Cu2O(100) surface bearing 5.6 bridging OH groups per nm², representing the native oxide of copper, MoCl5 adsorbed on a full inhibitor layer of bis(dimethylamino)dimethylsilane (bound by SiMe2(NMe2)2 + H* → SiC4H12N* + C2H7N; 1.4 per nm²), 1.43 nm² surface unit cell by HSE06-D3(BJ)//r2SCAN+rVV10 (remark: not checked against measurements; its electronic state is in doubt) → adsorption energy of the intact molecule, negative when bound -2.14 eV
amorphous SiO2 with 4.1 OH per nm², reaction (O)2Hf(NEtMe)2* + H2O → (O)2Hf(NEtMe)(OH)* + HNEtMe (co-reactant's ligand exchange; following O-H* + Hf(NEtMe)4 → O-Hf(NEtMe)3* + HNEtMe and then O-H* + O-Hf(NEtMe)3* → (O)2Hf(NEtMe)2* + HNEtMe; the grafted Hf is bonded to two O of the surface), 1.45 nm² cell by rev-vdW-DF2//r2SCAN+rVV10 (remark: not checked against measurements; one patch of a glass that a learned potential made; the reference surface relaxed to a lower form) → adsorption energy before reaction, E(adsorbed) − E(separated) -0.74 eV, reaction energy after desorption of the gaseous product, relative to the separated reactants -0.24 eV, E(separated products, best site found) − E(separated reactants) -0.42 eV, product-complex energy relative to the separated reactants (products adsorbed, not yet desorbed) -1.26 eV, desorption energy E_des (gaseous product) 1.01 eV
aqueous cleavage of the Si-H bond of SiH(SiH3)2-H (a cluster model of silicon) by HF with acetic acid, explicit solvation by 3 extra waters, 1 molar etchant in preassociated form, associative channel by LC-ωPBE-D3(BJ)/SMD//B3LYP-D4 (remark: this method missed its lab check; the change with temperature is unreliable) → log10(k_Eyring/s⁻¹) per bond at 80 °C with 1 mol/L pre-associated etchant -1.2
amorphous In-Ga-Zn-O (In:Ga:Zn = 2:3:1), O atom (bonded to 2 In and 1 Ga at 1.95 to 2.13 Å), defect-free, melt-quenched sample 1 by HSE06 on r2SCAN geometries (remark: such values missed their lab check; a learned potential made the glass) → ¹⁷O NMR quadrupolar coupling parameter C_Q 6.26 MHz
baddeleyite-type HfO2, O-site C (C_O), 3-coordinate O site, mean O–Hf bond length 2.08 Å, spin-only moments 0 μB (charge +4) and 1 μB (charge +3), charge +3 in a higher-lying local minimum by DD-r2SCAN (remark: it has rearranged away from the named sites; such values missed their lab check) → lattice relaxation energy in charge state +4, starting from the relaxed structure of charge state +3 1.56 eV, Huang–Rhys factor on the q = +4 potential energy surface, starting from the q = +3 structure 36, energy of the effective phonon mode at charge +4, 1D configuration coordinate for the +4/+3 transition 39 meV, lattice relaxation energy in charge state +3, starting from the relaxed structure of charge state +4 1.27 eV, Huang–Rhys factor on the q = +3 potential energy surface, starting from the q = +4 structure 30, energy of the effective phonon mode at charge +3, 1D configuration coordinate for the +4/+3 transition 38 meV
amorphous InGaZnO4, Ga atom (bonded to 4 O; 3.91 Å from the defect) at interstitial H (charge +1; as a hydroxyl; nearest metals Zn at 2.2 Å, In at 2.6 Å, Ga at 2.7 Å, In at 2.8 Å and Ga at 2.9 Å) by LAK on r2SCAN geometries (remark: such values missed their lab check; a learned potential made the glass) → nuclear quadrupole coupling constant C_Q of ⁷¹Ga -8.5 MHz
Ru(0001), with a quarter layer of O in hcp hollows (2×2), N atom (in C6H18N3Sn; bonded to 2 C and Sn, and to Ru of the surface) of reacted Sn(NMe2)4 (split into C6H18N3Sn (on Ru) and C2H6N (on Ru)), coverage 0.99 per nm² by r2SCAN ΔSCF on r2SCAN+rVV10 geometries (remark: its lab check passed, but had no case like this; other products may be lower) → BE(N 1s) relative to the Fermi edge with single-line experimental calibration 398.01 eV
uncharged aqueous species [Ni(OH)2(H2O)4], S = 1 state in an octahedral environment by ωB97M-V/SMD//B3LYP-D4 with no outer waters → energy of the highest occupied molecular orbital -9.117 eV, ε_LUMO (orbital may be diffuse) 0.593 eV, ΔG_solv (implicit solvent) -165.3 kJ mol⁻¹, net dipole moment 2.62 D
gas-phase dissociative ionization e⁻ + GaMe2(NEt2) → GaMe2 + NEt2⁺ (rearranged) + 2 e⁻ by PBE0-D3(BJ)//ωB97X-D3(BJ) (remark: not checked against measurements) → thermodynamic threshold (T = 0 K) 8.39 eV
amorphous Ga-Zn oxide (Ga:Zn = 2:1), Ga atom (bonded to 4 O; 3.49 Å from the defect) at interstitial H (charge -1; as H on metal; nearest metals Zn at 1.7 Å, Zn at 1.8 Å, Zn at 1.9 Å, Ga at 3.1 Å and Ga at 3.5 Å) by DFT (r2SCAN) (remark: not checked against measurements; a learned potential made the glass; usually not the lowest form at this charge; includes a lasting rearrangement of the glass; without the cell's charged background, about 0.2 eV higher per unit of positive charge; with the core hole its sign may differ) → initial-state contribution to the Ga 1s binding energy shift from the average over Ga atoms in the defect-free film -0.27 eV, defect-induced initial-state shift in the Ga 1s binding energy of the same atom 0.04 eV
pristine Cu(111), reaction [C4H9S]* + Ru(tmm)(CO)3 → [C4H9S]Ru(tmm)(CO)2* + CO (Ru(tmm)(CO)3 = tricarbonyl(trimethylenemethane)ruthenium) at a full inhibitor layer of butanethiol (bound by BuSH → C4H9S* + ½ H2; 6.1 per nm²), less one molecule per cell,, 1.48 nm² slab cell, gas phase at 10 Pa by transition-state theory on optB88-vdW//r2SCAN+rVV10 (remark: not checked against measurements; a higher saddle may lie on the way; from a constrained structure, not a true saddle; with estimated vibrations) → log10 of the site-normalised net rate (s⁻¹) at 150 °C, parallel reactions not considered -26.6, log10 of the site-normalised net rate (s⁻¹) at 250 °C, parallel reactions not considered -21.6, log10 of the site-normalised net rate (s⁻¹) at 350 °C, parallel reactions not considered -18.2
amorphous In-Ga-Zn-O (In:Ga:Zn = 2:1:1), O atom (bonded to 3 In; 3.23 Å from the defect) at an O vacancy (charge 0; the missing O was bonded to 1 In and 2 Ga; nearest metals In at 1.5 Å, Ga at 1.7 Å, Ga at 2.8 Å, Zn at 3.2 Å and Zn at 3.3 Å) by LAK on r2SCAN geometries (remark: such values missed their lab check; a learned potential made the glass; the sign means little, as η is near 1) → ¹⁷O NMR quadrupolar coupling parameter C_Q 3.65 MHz
CHC on Co/Si-terminated CoSi(100) by r2SCAN+rVV10//rev-vdW-DF2 (remark: the same calculation in rev-vdW-DF2 missed its lab check; the slab's lower magnetic state isn't used) → ΔEf [CH4(g)/H2(g) reference] 3.51 eV
Hf single atom on pristine 1T-phase ZrS2 monolayer, free-standing by rev-vdW-DF2 on r2SCAN+rVV10 geometries (remark: the same calculation in r2SCAN+rVV10 missed its lab check; may not be converged) → binding energy at the global-minimum site with respect to the free atom, positive if bound 5.61 eV, relative energy of the permeation transition state (reference: isolated atom) -3.60 eV
gas-phase ion-pair formation e⁻ + ScCl2(SMe) → ScCl(SMe)⁺ + Cl⁻ + e⁻ by ωB97M-V//ωB97X-D3(BJ) (remark: not checked against measurements) → thermodynamic threshold (T = 0 K) 8.16 eV
diamond cubic Si (Fd-3m), Mn on Si's site, in its lowest form at each charge by DFT (r2SCAN) (remark: one charge would lose its carrier to a band) → (−/2−) double acceptor level above the valence band 0.90 eV, shift per unit pressure of the (-1/-2) defect level measured from the valence band edge, ET − EV 7 meV/GPa, pressure coefficient of the depth of the (-1/-2) charge transition level below the conduction band edge -25 meV/GPa
dissociation of adsorbed CH3OH into adsorbed CH3O and H on Mo(110) with 1.7 preadsorbed ethylbenzene molecules per nm², 1.75 nm² cell, PhEt: ethylbenzene by rev-vdW-DF2 (remark: this method missed its lab check on clean surfaces' barriers; the search may have missed a lower arrangement of the layer) → transition-state energy relative to the adsorbed reactant 0.15 eV, reverse barrier referenced to the products adsorbed separately 1.73 eV
4H-CSi, C-site Al (Al_C), polytype 4H, C h-site, defect charge +1, spin 2S = 2, no carrier-phonon scattering, N_def = 1×10²⁰ cm⁻³, orientational average by r2SCAN + T-matrix and Boltzmann transport (remark: this method missed its lab check on dopants that give free carriers; the defect's scattering is probably a little low; leaves out scattering by the defect's spin or reorientation) → lattice thermal conductivity (T = 300 K, boundary mean free path Λb = 20 nm) 21.9 W/(m K), lattice thermal conductivity (T = 300 K, boundary mean free path Λb = 100 nm) 42.2 W/(m K), lattice thermal conductivity (T = 300 K, boundary mean free path Λb = 1000 nm) 71.8 W/(m K)
polar orthorhombic HfO2 with Ti substituting for 6.25% of the cations, on a (111) polar-phase template at 0% epitaxial strain, in its own energetically favored orientation, one Hf30Ti2O64 quasirandom configuration by r2SCAN+rVV10 (remark: not checked against measurements) → film energy relative to the polar orthorhombic phase (Pca2_1) film 0.0 meV per formula unit
electron-attachment-induced fragmentation of vapor-phase CuO2 into CuO⁻ and neutral O by B2GP-PLYP-D3(BJ)//ωB97X-D3(BJ) (remark: not checked against measurements; the double hybrid and the other functionals disagree; a ground state's spin is unsure) → thermodynamic threshold (T = 0 K) -0.29 eV
Si(nPr)Cl3 adsorbed on β-Si3N4(0001) with 6.0 NH2 and 6.0 NH per nm², coverage 0.67 per nm², intact by r2SCAN+rVV10 → net atoms-in-molecules (Bader) charge on the adsorbate -0.01 e, E_vac(after adsorption) − E_vac(before adsorption) 0.20 eV
reaction SiCH3* + H* → CH4* + Si* on Si-terminated ZrSi2(021) (axes c < a < b) by harmonic transition-state theory on RPBE//rev-vdW-DF2 → log₁₀(k1/s⁻¹), forward step, per site with θ = 1 for each adsorbed reactant, T = 200 °C -11.6, log₁₀(k1/s⁻¹), forward step, per site with θ = 1 for each adsorbed reactant, T = 300 °C -7.3, log₁₀(k1/s⁻¹), forward step, per site with θ = 1 for each adsorbed reactant, T = 400 °C -4.2, log10 of the reverse rate coefficient in s⁻¹ per surface site at 300 °C, for unit coverages of the reacting species -5.7
the reaction CH3CHO* + O* → CH3CO* + OH* on W(110) by RPBE//rev-vdW-DF2 (remark: not checked against measurements) → ΔE of reaction with adsorbates at infinite separation 0.63 eV
vacancy-compensated monoclinic P21/c HfO2 (12.5 cation% Al, 3.12% of O sites vacant) with the dopants in successively filled adjacent cation layers perpendicular to [010] of the polar phase, supercell of Hf28Al4O62, σij = 0 for all components by DFT (r2SCAN) (remark: not checked against measurements) → relative energy (polar Pca2_1 phase = 0) -60.2 meV per formula unit
Ir(CH3C(O)CC(CH3)O)(acac)2 adsorbed on Ir(211), acac: acetylacetonate by rev-vdW-DF2 (remark: this method missed its lab check) → reaction energy to form it from solid iridium and gaseous CH4, H2O and H2 13.21 eV
TiCl4 adsorbed on Co(0001), with a full layer of H in fcc hollows, coverage 1.19 per nm², intact by r2SCAN+rVV10 → E_def(surface) 0.00 eV, energy cost of distorting the adsorbate from its free geometry to its adsorbed geometry 0.00 eV, adsorbate-surface interaction energy E_int at the adsorbed geometry -0.46 eV, change in nonlocal dispersion energy on adsorption -0.36 eV, ΔZPVE upon adsorption 0.01 eV, highest harmonic wavenumber of the adsorbate 502 1/cm
ZrO2 (P42/nmc), Bi on Zr's site by hybrid DFT (HSE06) → closest bismuth–oxygen distance, charge state +1 2.04 Å, Δr(Bi) from the lattice site, q = +1 0.00 Å, closest bismuth–oxygen distance, charge state -1 2.29 Å, Δr(Bi) from the lattice site, q = -1 0.00 Å
Si_Mo at the (114)[1-10] symmetric tilt grain boundary in C11b MoSi2, one antisite atom per 0.81 nm², at an Mo site 2.1 Å from the boundary plane by DFT (r2SCAN) (remark: not checked against measurements) → ΔE_seg from a substitutional site in bulk MoSi2 (negative = attractive) -2.26 eV